Relaxed structures from a DFT study of these cases:
- the reaction Zr(tfac)* + F* + Htfac(g) → Zr(tfac)2* + HF(g) (tfac = trifluoroacetylacetonate) at the added Zr atom (originally bonded to 6 F) on β-ZrF4(100) with one added ZrF4 unit
- the reaction Zr(tfac)2* + 2 F* → ZrF2(tfac)2(g) (tfac = trifluoroacetylacetonate) at the added Zr atom (originally bonded to 6 F) on β-ZrF4(100) with one added ZrF4 unit
- the reaction Zr* + 4 F* → ZrF4(g) at the added Zr atom (originally bonded to 6 F) on β-ZrF4(100) with one added ZrF4 unit
- the reaction Zr* + 4 F* + 2 Htfac(g) → ZrF2(tfac)2(g) + 2 HF(g) (tfac = trifluoroacetylacetonate) at the added Zr atom (originally bonded to 6 F) on β-ZrF4(100) with one added ZrF4 unit
- the etch reaction ZrF4(s) + 2 Htfac(g) → ZrF2(tfac)2(g) + 2 HF(g) (tfac = trifluoroacetylacetonate) of bulk ZrF4 (C2/c)
- the added Zr atom (originally bonded to 6 F) carrying 1 tfac (the surface has 1 F fewer; tfac = trifluoroacetylacetonate) on β-ZrF4(100) with one added ZrF4 unit
- the added Zr atom (originally bonded to 6 F) carrying 2 tfac (the surface has 2 F fewer; tfac = trifluoroacetylacetonate) on β-ZrF4(100) with one added ZrF4 unit

They can include metastable forms and reference structures, such as a clean host or a free molecule. Learned potentials proposed many of the starting structures, and made any amorphous part.

A slab (C10F136H8O4Zr33), relaxed in r2SCAN+rVV10 with the first 54 atoms held:
191
Lattice="12.5928 0 0 3.1541 12.1914 0 0 0 35" pbc="T T F"
F 8.293 0.229 6.013
F 3.203 1.425 6
F 3.574 6.325 6.014
F 11.076 7.521 6
F 10.513 4.226 6.604
F 6.764 6.041 6.618
F 5.794 10.322 6.604
F 14.638 12.137 6.617
F 1.495 4.386 6.896
F 9.369 10.482 6.896
F 5.878 0.895 7.079
F 13.751 6.991 7.079
F 4.005 3.724 7.285
F 11.879 9.819 7.285
Zr 4.113 1.719 7.613
Zr 2.83 5.574 7.57
Zr 11.987 7.815 7.613
Zr 10.704 11.67 7.57
F 10.845 2.102 8.087
F 6.126 8.197 8.088
F 8.74 5.354 8.188
F 4.021 11.45 8.188
F 11.486 5.972 8.32
F 6.767 12.068 8.32
F 4.787 5.819 8.4
F 12.66 11.915 8.4
Zr 11.532 0.152 8.48
Zr 10.416 4.125 8.471
Zr 6.812 6.248 8.48
Zr 5.697 10.221 8.471
F 7.436 0.999 9.049
F 2.662 2.151 9
F 2.717 7.094 9.049
F 10.536 8.247 9.001
F 0.376 1.393 9.327
F 5.309 2.244 9.284
F 8.855 3.015 9.265
F 12.305 3.808 9.312
F 6.688 4.335 9.289
F 8.249 7.488 9.327
F 13.182 8.34 9.285
F 4.135 9.111 9.265
F 7.586 9.904 9.312
F 14.561 10.431 9.289
F 2.225 4.56 9.396
F 10.1 10.656 9.396
F 10.72 0.757 10.428
Zr 7.088 2.545 10.386
Zr 1.327 2.974 10.4
F 10.132 5.055 10.414
F 6.001 6.853 10.428
Zr 2.369 8.641 10.386
Zr 9.201 9.069 10.4
F 5.413 11.15 10.414
F 6.203 0.954 11.428
F 1.819 1.184 11.441
F 14.064 7.053 11.439
F 8.64 1.641 11.492
F 3.084 3.324 11.506
F 8.032 4.047 11.473
F 13.38 4.647 11.523
F 9.704 7.292 11.45
F 3.913 7.737 11.505
F 10.989 9.462 11.455
F 3.309 10.148 11.474
F 8.687 10.744 11.535
F 12.28 2.455 11.562
F 5.63 3.485 11.568
F 7.556 8.558 11.556
F 13.501 9.559 11.553
Zr 4.662 11.489 12.345
F 12.207 0.089 12.388
Zr 10.603 1.462 12.371
F 10.296 3.487 12.392
Zr 9.381 5.385 12.357
F 7.49 6.185 12.364
Zr 5.889 7.56 12.356
F 5.565 9.581 12.384
F 6.662 11.8 12.747
F 12.96 11.775 12.75
F 5.087 5.697 12.761
F 11.396 5.693 12.758
F 4.59 1.793 13.133
F 2.686 5.154 13.1
Zr 13.403 5.976 13.141
Zr 4.31 3.821 13.187
F 12.5 7.89 13.225
Zr 12.161 9.911 13.164
F 10.558 11.301 13.16
Zr 8.677 12.098 13.153
F 6.875 1.319 13.929
F 2.232 7.316 13.938
F 10.434 8.93 13.857
F 1.516 0.676 13.954
F 9.299 1.774 13.992
F 13.103 4.024 14.005
F 9.383 6.729 13.958
F 4.609 7.893 14.016
F 7.08 7.968 14.048
F 14.157 9.743 14.017
F 8.262 10.179 13.974
F 11.806 1.88 14.073
F 2.7 2.842 14.106
F 6.203 3.67 14.121
F 8.651 4.29 14.062
F 3.96 10.429 14.076
F 4.855 0.232 15.114
Zr 0.978 2.317 15.135
F 4.135 4.654 15.11
F 12.758 6.228 15.089
Zr 8.835 8.468 15.073
Zr 3.085 8.795 15.082
F 12.048 10.561 15.099
Zr 7.818 2.69 15.158
F 9.74 10.131 15.99
F 8.09 0.79 16.109
F 8.126 6.789 16.12
F 10.543 7.713 16.146
F 13.933 8.223 16.103
F 0.177 0.656 16.158
F 2.581 1.447 16.268
F 6.068 2.245 16.28
F 9.558 2.938 16.273
F 1.863 3.927 16.268
F 3.535 7.039 16.27
F 4.822 9.235 16.262
F 7.471 9.186 16.435
F 12.164 3.051 16.465
F 7.472 4.269 16.51
F 15.211 10.245 16.515
F 11.392 5.375 17.043
Zr 12.356 7.203 17.003
F 13.266 11.811 16.988
Zr 4.504 1.137 17.062
Zr 3.347 5.128 17.072
Zr 11.174 11.131 17.126
F 6.743 11.469 17.212
F 5.419 5.423 17.255
F 4.044 3.173 17.371
F 12.218 9.338 17.351
F 14.048 6.09 17.49
F 9.312 12.144 17.5
Zr 7.37 5.895 17.842
Zr 15.091 11.844 17.807
Zr 5.946 9.694 17.919
Zr 10.734 3.548 17.973
F 6.202 7.621 17.961
F 4.452 11.314 18.083
F 9.227 5.013 18.178
F 11.661 1.55 18.407
F 10.087 9.756 18.463
F 8.6 7.454 18.619
F 11.863 7.239 18.833
F 11.577 11.863 18.837
F 4.28 1.132 18.944
F 3.415 5.225 18.95
F 9.392 2.613 18.984
F 7.526 9.766 19.168
F 11.843 4.095 19.411
F 4.822 9.212 19.368
F 14.579 11.029 19.432
F 6.958 5.312 19.605
Zr 9.268 8.824 20.116
H 7.385 1.369 20.532
O 9.324 10.834 20.842
O 9.532 6.868 20.902
F 13.822 8.667 20.927
H 8.925 4.116 20.999
O 11.114 8.918 21.017
H 5.721 1.063 21.088
C 6.771 0.88 21.298
C 10.229 11.617 21.255
C 11.862 9.848 21.495
H 10.5 4.654 21.574
O 7.775 8.708 21.575
C 8.939 6.09 21.705
C 11.511 11.158 21.651
C 9.432 4.69 21.782
C 13.236 9.333 21.921
H 12.237 11.865 22.021
H 7.06 1.306 22.26
F 14.047 10.319 22.314
C 7.338 7.787 22.353
F 5.155 8.664 22.405
C 7.835 6.516 22.48
H 9.2 4.232 22.742
F 13.087 8.485 22.956
H 7.363 5.825 23.159
C 6.146 8.247 23.192
F 5.676 7.272 23.982
F 6.515 9.271 23.978

A molecule (C10F8H8O4Zr), relaxed in r2SCAN+rVV10:
31
C10F8H8O4Zr
Zr -0.568 -1.885 0.782
F -0.062 -3.629 0.181
F -1.716 -2.263 2.265
O -0.682 0.279 1.215
C 0.24 1.097 1.479
C -0.191 2.563 1.34
F 0.783 3.427 1.654
F -1.243 2.82 2.126
F -0.557 2.802 0.069
C 1.542 0.803 1.86
C 1.981 -0.516 2.035
C 3.349 -0.805 2.549
O 1.25 -1.531 1.778
H 2.221 1.614 2.073
H 3.909 0.098 2.776
H 3.887 -1.395 1.804
H 3.269 -1.428 3.442
O 0.477 -0.963 -0.933
C 0.025 -0.217 -1.844
C 1.121 0.524 -2.62
F 1.808 1.315 -1.78
F 0.637 1.295 -3.603
F 1.983 -0.345 -3.163
C -1.305 -0.017 -2.186
C -2.345 -0.692 -1.533
C -3.757 -0.546 -1.988
O -2.154 -1.465 -0.536
H -1.541 0.641 -3.007
H -3.85 0.102 -2.856
H -4.351 -0.147 -1.164
H -4.16 -1.534 -2.217

A molecule (C10F8H8O4Zr), relaxed in r2SCAN+rVV10:
31
C10F8H8O4Zr
Zr 1.366 -0.692 1.134
F 1.628 -0.403 3.006
F 2.819 -1.85 0.685
O 2.199 1.189 0.633
C 2.151 1.938 -0.395
C 2.836 3.291 -0.179
F 2.797 4.069 -1.27
F 2.238 3.955 0.82
F 4.12 3.112 0.153
C 1.576 1.649 -1.612
C 0.969 0.397 -1.87
C 0.437 0.087 -3.231
O 0.865 -0.505 -0.994
H 1.625 2.383 -2.4
H -0.594 -0.258 -3.143
H 1.011 -0.743 -3.648
H 0.49 0.938 -3.906
O -0.018 -2.294 1.172
C -1.287 -2.375 1.102
C -1.788 -3.82 1.023
F -1.303 -4.414 -0.076
F -1.371 -4.515 2.088
F -3.126 -3.9 0.976
C -2.191 -1.336 1.098
C -1.775 0.012 1.209
C -2.792 1.104 1.302
O -0.561 0.352 1.258
H -3.244 -1.56 1.047
H -2.737 1.544 2.3
H -2.538 1.895 0.596
H -3.804 0.749 1.123
